vdW-DF-C09 gives AuCd3Cu2Mg2 (space group C222) a DOS within ~0.2 eV of E_F of 0.238 states/eV per atom. DFT (PBEsol) gives Fe2WCSn (space group P4/mmm) a DOS within ~0.2 eV of E_F of 0.645 states/eV per atom, a spin polarisation in the vicinity of the Fermi level of -40.27 %, a largest atomic spin magnetic moment of 1.783 μB and an atomic orbital magnetic moment (most magnetic element) of 0.072 μB. r2SCAN meta-GGA predicts that La2Cr2CSi2 (space group I4/mmm) (at 4 GPa) has a DOS within ~0.2 eV of E_F of 0.730 states/eV per atom. vdW-DF3-opt2 predicts that FeAlSi2 (space group Cmcm) (+1.5% uniaxial strain along [001]) has a DOS within ~0.2 eV of E_F of 0.363 states/eV per atom. HISS+SOC gives Cu4NiPt2Rh (space group I4/mmm) (-1.5% biaxial strain in the (001) plane, other dimensions held) a DOS within ~0.2 eV of E_F of 0.554 states/eV per atom, an E(ε) − E(0) of 7.820 meV/atom and an avg. in-plane stress (+ = tension) of -6.843 GPa. DFT-LDA gives C4TaW2Zr (space group C2/m) a DOS within ~0.2 eV of E_F of 0.244 states/eV per atom. r2SCAN meta-GGA gives AgCu2Ir3 (space group P3m1) a DOS within ~0.2 eV of E_F of 0.795 states/eV per atom. DFT (PBEsol) gives NbTi2O6 (space group P-31m) a DOS within ~0.2 eV of E_F of 0.675 states/eV per atom, a spin polarisation in the vicinity of the Fermi level of 18.04 % and a largest atomic spin magnetic moment of 0.119 μB. DFT (PBEsol) predicts that SnPdTe3Se (space group P3m1) (+0.75% biaxial strain in the (0001) plane) has a DOS within ~0.2 eV of E_F of 0.453 states/eV per atom, an E(ε) − E(0) of 0.755 meV/atom and an avg. in-plane stress (+ = tension) of 0.605 GPa. SG4 predicts that AlIr3 (space group I4/mcm) (-1% biaxial strain in the (001) plane) has a DOS within ~0.2 eV of E_F of 0.736 states/eV per atom, an E(ε) − E(0) of 4.154 meV/atom and an avg. in-plane stress (+ = tension) of -5.193 GPa. PBEsol+D3(BJ) gives CGe7 (space group P-43m) (+1.6% biaxial strain in the (111) plane) a DOS within ~0.2 eV of E_F of 0.093 states/eV per atom. DFT (PBEsol) gives Cs2FeI6Na (space group P-3m1) a DOS within ~0.2 eV of E_F of 0.743 states/eV per atom, a spin polarisation in the vicinity of the Fermi level of -39.72 % and a largest atomic spin magnetic moment of 3.516 μB. rev-vdW-DF2 gives 1T-zirconium(IV) telluride (space group P-3m1) (+0.8% uniaxial strain along [1-100]) a DOS within ~0.2 eV of E_F of 0.331 states/eV per atom, a ⟨v_F⟩ of 4.636 10⁵ m/s, an E(ε) − E(0) of 0.329 meV/atom and a uniaxial tensile stress (negative in compression) of 0.516 GPa. DFT (PBEsol) gives Al3Ir7 (space group C2/m) (+2% biaxial strain in the (010) plane, other dimensions held) a DOS within ~0.2 eV of E_F of 0.606 states/eV per atom, an E(ε) − E(0) of 20.86 meV/atom and an avg. in-plane stress (+ = tension) of 11.44 GPa. SCAN gives Ti3IrPd2Ge2Si (space group Amm2) a DOS within ~0.2 eV of E_F of 0.698 states/eV per atom. r2SCAN meta-GGA predicts that GaGePt6 (space group I-42m) (+0.8% biaxial strain in the (001) plane) has a DOS within ~0.2 eV of E_F of 0.518 states/eV per atom, an E(ε) − E(0) of 1.180 meV/atom and an avg. in-plane stress (+ = tension) of 1.599 GPa.